Calculated properties

Task: estimate the HSE06 result for hexagonal Sc3PdGa3Ge2 (space group P-62m).
Answer: heat of formation -0.82 eV/atom

Task: estimate the PET-MAD-S 1.6+D3(BJ) (machine-learned potential) result for rhombohedral HgCd5S4Te2 (space group R3).
Answer: heat of formation -0.62 eV/atom